First-principles data

HSE run on Si₃N₄/GaN(11̄00) stack, Ga atom (bonded to 4 N at 1.94 to 1.96 Å; 6.3 Å into the GaN from the interface) in a stack (remark: one small model of the interface) finished: ground-state intrinsic atomic orbital charge q_IAO of Ga = 0.85 e
HSE run on a-SiO₂/a-InGaZnO₄ stack (model 2), Ga atom (bonded to 3 O at 1.80 to 1.83 Å and 1 F at 1.86 Å; bonded to the added F; 3.6 Å into the amorphous InGaZnO4 from the interface) at an O vacancy with added 2 F (charge 0; 2.9 Å into the amorphous InGaZnO4 from the interface) in a stack (remark: one small model of the interface; includes a wider rearrangement of the stack) finished: ground-state intrinsic atomic orbital charge q_IAO of Ga = 1.12 e
HSE run on Al₀.₂₅Ga₀.₇₅N/GaN(0001) with the Al₀.₂₅Ga₀.₇₅N coherently strained to the substrate, Ga atom (bonded to 3 N at 1.86 to 1.87 Å; 2.4 Å from the defect's centre; 1.7 Å into the GaN from the interface at the N face (000-1) of GaN) at an N vacancy (charge +3; 0.9 Å into the GaN from the interface at the N face (000-1) of GaN) in a stack (remark: one small model of the interface; the alloy is an ordered stand-in) finished: ground-state intrinsic atomic orbital charge q_IAO of Ga = 0.89 e
HSE run on amorphous InGaZn₄O₇ capped with amorphous Al₂O₃, Ga atom (bonded to 3 O at 1.86 to 1.89 Å and 1 N at 1.88 Å; bonded to the added N; 0.4 Å into the amorphous Al2O3 from the interface) at an O vacancy with added NH (charge 0; at the interface) in a stack (remark: one small model of the interface; includes a wider rearrangement of the stack; atoms move off their sites) finished: ground-state intrinsic atomic orbital charge q_IAO of Ga = 1.08 e
HSE run on amorphous InGa₃Zn₂O₈ capped with amorphous Al₂O₃, Ga atom (bonded to 5 O at 1.88 to 1.96 Å; 5.2 Å into the amorphous InGa3Zn2O8 from the interface) in a stack (remark: one small model of the interface) finished: ground-state intrinsic atomic orbital charge q_IAO of Ga = 1.02 e
HSE run on amorphous SiO2 on β-Ga2O3(010), Ga atom (bonded to 4 O at 1.78 to 1.86 Å; 0.6 Å into the β-Ga2O3 from the interface) in a stack (remark: one small model of the interface) finished: ground-state intrinsic atomic orbital charge q_IAO of Ga = 1.19 e
HSE run on amorphous InGaZnO₄ capped with amorphous HfO₂, Ga atom (bonded to 4 O at 1.79 to 1.88 Å; 1.1 Å into the amorphous InGaZnO4 from the interface) in a stack (remark: one small model of the interface) finished: ground-state intrinsic atomic orbital charge q_IAO of Ga = 1.02 e
HSE run on Al2O3 on Al0.25Ga0.75N(0001), Ga atom (bonded to 3 N at 1.94 Å; 2.0 Å from the defect's centre; 6.0 Å into the Al0.25Ga0.75N from the interface at the Ga face (0001) of Al0.25Ga0.75N) at an N vacancy (charge +1; 6.1 Å into the Al0.25Ga0.75N from the interface at the N face (000-1) of Al0.25Ga0.75N) in a stack (remark: one small model of the interface; the glass has partly ordered) finished: ground-state intrinsic atomic orbital charge q_IAO of Ga = 0.68 e
HSE run on amorphous InGa₃Zn₂O₈ capped with amorphous HfO₂, Ga atom (bonded to 4 O at 1.84 to 1.87 Å; 3.9 Å into the amorphous InGa3Zn2O8 from the interface) in a stack (remark: one small model of the interface) finished: ground-state intrinsic atomic orbital charge q_IAO of Ga = 1.08 e
HSE run on Al₂SiO₅/GaN(0001) stack, Ga atom (bonded to 1 H at 1.53 Å and 3 N at 1.95 to 1.98 Å; 0.9 Å into the GaN from the interface at the Ga face (0001) of GaN) in a stack (remark: one small model of the interface) finished: ground-state intrinsic atomic orbital charge q_IAO of Ga = 0.69 e
HSE run on SiO₂/GaN (polar faces), Ga atom (bonded to 4 N at 1.92 to 1.99 Å; 1.3 Å into the GaN from the interface at the N face (000-1) of GaN) in a stack (remark: one small model of the interface) finished: ground-state intrinsic atomic orbital charge q_IAO of Ga = 0.86 e
HSE run on amorphous In₃GaZn₂O₈ capped with amorphous Al₂O₃, Ga atom (bonded to 4 O at 1.81 to 1.90 Å; 4.3 Å into the amorphous In3GaZn2O8 from the interface) in a stack (remark: one small model of the interface) finished: ground-state intrinsic atomic orbital charge q_IAO of Ga = 1.05 e